First-principles data

rev-vdW-DF2 run on Si2Cl6_ad on the Si termination of tetragonal MoSi2(112) already bearing F adatoms at an areal density of 12.1 nm⁻², slab cell with a surface area of 1.24 nm² (remark: the surface itself rearranges; may include a further rebuilding of the surface) finished: r_max(Cl–Si), adsorbate-internal bonds = 2.07 Å, intramolecular Si–Si bond length of the adsorbed species = 2.37 Å
rev-vdW-DF2 run on SiHCl3 adsorbed on Si-terminated PtSi(011) (axes b < a < c) precovered with 15.8 Si per nm², 1.58 nm² cell (remark: the search may have missed a lower arrangement of the layer) finished: r_max(Cl–Si), adsorbate-internal bonds = 2.05 Å, Si-H bond length of the adsorbed species = 1.48 Å